Simulation summary

[SevenNet-0 (machine-learned potential)] monoclinic ordered Sc₀.₅In₀.₅WN₃ [Pm, monoclinic], -3% biaxial strain in the (100) plane, other dimensions held (remark: without LO-TO splitting): top zone-centre optical mode = 868 cm⁻¹